Computed values

With PBEsol, we obtain for the solute Mo on the (111) surface of copper [#225] (Mo adatom attached to the close-packed B-type step (triangular microfacet) of unreconstructed vicinal (332), terrace width 11.7 Å, one Mo per 7.6 Å of step) a height h above the ideal (unrelaxed) step edge of -0.10 Å, a lateral position relative to the bulk-terminated step edge (lower-terrace side positive) of 2.16 Å and a minimum Mo-Cu distance of 2.49 Å.

Calculations on the reaction Cu(acac)2* → Cu(CH3C(O)CHC(CH2)O)(acac)* + H* on Al-terminated θ-CuAl2(001) precovered with 2.7 CH3CH(CH2)CH3 per nm² (1.83 nm² cell, acac: acetylacetonate) with rev-vdW-DF2 (remark: this method missed its lab check on clean surfaces' barriers; the surface itself rearranges; the search may have missed a lower arrangement of the layer) yield a transition-state energy referenced to the vapor-phase reactant of -2.96 eV.

Calculations on Cl on P's site in zinc-blende AlP [F-43m] (charge +2, no free-carrier scattering, 1e20 defects/cm³) with r²SCAN + T-matrix and Boltzmann transport (remark: this method missed its lab check on dopants that give free carriers; the defect's scattering is probably a little low) yield a κph at T = 200 K of 72.1 W/(m·K), a κph at T = 400 K of 40.5 W/(m·K) and a κph at T = 600 K of 28.3 W/(m·K).

With r²SCAN ΔSCF on r²SCAN+rVV10 geometries, we obtain for a surface Mo atom (bonded to 10 Mo, and to N and Ti of the adsorbate; 0.2 Å above the adsorbate-free surface's top heavy atom) beside intact adsorbed Ti(NMe2)4 on bare Mo(110) (coverage 0.89 per nm²) (remark: its lab check passed, but had no case like this) a BE(Mo 3d5/2) relative to the Fermi edge with single-line experimental calibration of 227.73 eV, a Mo 3d5/2 binding energy shift relative to the substrate peak of -0.16 eV, an initial-state component of the Mo 3d5/2 binding energy shift with respect to the substrate line of -0.09 eV and a ΔBE_final(Mo 3d5/2) vs. substrate peak of -0.07 eV.

Calculations on the gas-phase ion-pair formation e⁻ + GeH3(NMe2) → GeH2(NMe2)⁺ + H⁻ + e⁻ with B2GP-PLYP-D3(BJ)//ωB97X-D3(BJ) (remark: not checked against measurements) yield a thermochemical reaction threshold ΔE(0 K) of 9.13 eV.

Calculations on the gas-phase silylation Ni(acac)2 + Si2H6 → Ni(SiH3)(acac) + SiH3OC(CH3)(CHC(CH3)(O)) (acac: acetylacetonate) with PW6B95-D3(BJ)//ωB97X-D3(BJ) (remark: not checked against measurements; a ground state's spin is unsure) yield a molar reaction enthalpy ΔrH at T = 298 K of 105.1 kJ mol⁻¹.

Calculations on substitutional vanadium on the Hf site in monoclinic hafnium dioxide with r²SCAN with HSE06 band edges (remark: this method missed its lab check) yield a q_max (stable charge states) of 1 e and a lowest stable defect charge state of -2 e.

Calculations on AlN(0001), with NH2 on three in four of the top Al atoms and NH3 on the rest with r²SCAN on r²SCAN+rVV10 geometries (remark: the slab has an unscreened polarization field) yield an out-of-plane ε∞ in the middle of a thin slab of 4.3.

With HSE06 on r²SCAN geometries, we obtain for an O atom (bonded to 1 In, 1 Ga and 1 Zn; 2.84 Å from the defect) at an O vacancy holding one H (charge +1; as H on metal; the missing O was bonded to 1 In, 1 Ga and 1 Zn; nearest metals Zn at 1.9 Å, In at 2.2 Å, Zn at 2.7 Å, Ga at 2.9 Å and In at 3.2 Å) in low-density amorphous structure of InGaZnO4 at 5.24 grams per cubic centimetre (remark: such values missed their lab check; a learned potential made the glass) a ¹⁷O NMR quadrupolar coupling parameter C_Q of 5.66 MHz.

Calculations on CH3CH(CH3)OH* on Ni(111) with rev-vdW-DF2 (remark: this method missed its lab check) yield an adsorption energy ΔE_ads (exothermic negative) of -0.72 eV and a reaction energy to form it from the gases CH4, H2O and H2 of 1.41 eV.

Calculations on neutral aqueous hydrolysis of the Si-O bond in the HSQ model cluster SiH3-OSiH3 (3 additional explicit water molecules, pure water, associative mechanism) with PBE0-D3(BJ)/SMD//B3LYP-D4 (remark: this method missed its lab check) yield a reactant-complex free energy at 25 °C, referenced to the free reactants of 23.5 kJ mol⁻¹, a free energy ΔG of the reaction intermediate referenced to infinitely separated reactants (adduct, 25 °C) of 79.4 kJ mol⁻¹ and a free energy of the product complex with respect to the isolated reactants at 25 °C of 24.0 kJ mol⁻¹.

With r2SCAN, we obtain for a H interstitial in zinc-blende gallium(III) arsenide (charge +1, C3v symmetry, atom: the defect's H, with 1 As and 1 Ga as neighbours) an Einstein wavenumber ν̃_E in the stiffest direction with the remaining atoms held fixed of 2097 cm⁻¹, an Einstein wavenumber along the intermediate principal axis (all other atoms fixed) of 345 cm⁻¹ and a single-atom vibrational frequency in the softest direction with all other atoms frozen of 345 cm⁻¹.

Calculations on reconstructed bare β-Si3N4(0001) after substitution of Cl for N (2.0 N sites per nm², 3 Cl per site) (1.50 nm² supercell) with r²SCAN+rVV10 (remark: a rebuilt layer, which a real surface needn't reach) yield a mean net atomic charge (Bader) of added Cl with 1 Si neighbours of -0.78 e and a mean length of the Cl-Si bonds formed by added Cl with Si coordination number 1 of 2.027 Å.

With optB88-vdW//PBE0-D3(BJ), we obtain for the gas-phase reaction AlH(CH3)2 → AlH(CH2) + CH4 (remark: not checked against measurements) an enthalpy change for the reaction at 298 K of 243.7 kJ mol⁻¹.

With r²SCAN-D4/SMD//B3LYP-D4, we obtain for the aqueous cleavage of the Si-O bond of Si(OH)F2-OSiH3 (a cluster model of SiO2) by HF2⁻ with NH4⁺ (3 further explicit waters, etchant at 1 mol/L, its parts already together, associative path) (remark: this method missed its lab check) a reactant-complex free energy at 25 °C, referenced to the free reactants of 12.9 kJ mol⁻¹, a free energy of the Si–F bond-forming transition state TS1 relative to the isolated reactants at 25 °C of 22.0 kJ mol⁻¹, a Gibbs free energy of the first intermediate (adduct) relative to the separated reactants at 25 °C of -10.8 kJ mol⁻¹, a ΔG‡ of TS2 measured from the separated reactants at 25 °C (Si–F formation with 3 H transfers) of 26.0 kJ mol⁻¹, a ΔG(IM2) relative to isolated reactants (adduct, T = 25 °C) of -23.8 kJ mol⁻¹ and a ΔG(separated reactants → adduct IM3) at 25 °C of 3.2 kJ mol⁻¹.

Calculations on B4 Os1 Y1 [#55] (DFT-r2SCAN optimised structure, c0 < a0 < b0) with r²SCAN+SOC yield an areal ballistic conductance for transport normal to the (111) plane of 0.229 ×10¹⁵ S/m².

Calculations on Mg/Ti co-substituted wurtzite AlN with cation-site fractions of 16.7% Mg and 16.7% Ti (single-domain (0001) epitaxial film, 0% biaxial strain, alloy modeled by one Al32Mg8Ti8N48 SQS) with r2SCAN (remark: the same calculation in r2SCAN+rVV10 missed its lab check) yield a piezoelectric strain coefficient d33,f of a clamped thin film, normal to the film plane of 6.98 pm/V.

With HSE06 on r²SCAN+rVV10 geometries, we obtain for Sr-substituted rutile TiO2 (8-f.u. supercell, 1 Sr_Ti, 1 oxygen vacancy) (lowest-energy arrangement identified, zero stress, space group Cm (No. 8)) (remark: not checked against measurements) a calculated band-gap energy of 4.27 eV.

Calculations on gaseous MoO2 (name: molybdenum dioxide) with ωB97M-V//ωB97X-D3(BJ) yield a Mo 4d character of the orbital vacated on vertical ionization of 64 %, an O 2p character of the orbital vacated on vertical ionization of 28 %, a fraction of the vertically ionized orbital outside the occupied free-atom shells of 8 % and an rms radius of the hole orbital for vertical ionization of 1.4 Å.

Calculations on substitutional Cl on the C site neighboring substitutional B on the Si site in 4H-carborundum [#186] (4H polytype, charge +2, Cs symmetry, atom: the defect's B, with 3 C as neighbours) with r2SCAN yield an Einstein wavenumber ν̃_E in the stiffest direction with the remaining atoms held fixed of 744 cm⁻¹, an Einstein wavenumber along the intermediate principal axis (all other atoms fixed) of 731 cm⁻¹ and a single-atom vibrational frequency in the softest direction with all other atoms frozen of 584 cm⁻¹.

With scalar-relativistic r²SCAN, we obtain for a single gas-phase pair of neutral Fe and Y atoms (lowest state found, positive when the dipole vector (− to +) points toward Y) a dipole moment at R = 0.25 Å of 5.84 D, a dipole moment at R = 0.3 Å of 3.03 D, a dipole moment at R = 0.35 Å of 2.84 D, a dipole moment at R = 0.4 Å of 2.44 D, a dipole moment at R = 0.45 Å of 1.59 D and a dipole moment at R = 0.5 Å of 0.05 D.

Calculations on antipolar orthorhombic (Pbca) HfO2 with Nb on 3.12% of the cation sites and N on 1.56% of the anion sites (stress-free, one quasi-random Hf31NbO63N cell) with r²SCAN+rVV10 (remark: not checked against measurements) yield a total energy relative to the ferroelectric orthorhombic phase (Pca21) of -18.7 meV per formula unit.

Calculations on the aqueous-phase reaction of the [BF3-F]⁻ anion with water to break the B-F bond (3 additional explicit water molecules, pure water, direct pathway without an adduct) with B3LYP-D4/C-PCM (remark: this method missed its lab check) yield a free-energy increase ΔG at 25 °C between the two states identified by ωB97M-V as setting the barrier of 137.2 kJ mol⁻¹.

Calculations on the gas-phase ligand-exchange reaction SiCl4 + Al(C2H5)3 → SiCl3CH2CH3 + Al(C2H5)2Cl with PW6B95-D3(BJ)//ωB97X-D3(BJ) (remark: not checked against measurements) yield an activation enthalpy at 298 K relative to the separated reactants on the singlet surface of 60.2 kJ mol⁻¹.